Computed values

Task: estimate the PET-OMat-S (machine-learned potential) result for TiRuNiSi3 (space group R3m).
Answer: Hill shear modulus 44.89 GPa, modulus of elasticity (Hill average) 123.1 GPa, C11 195.8 GPa, C12 136.1 GPa, C13 130.7 GPa and C33 261.3 GPa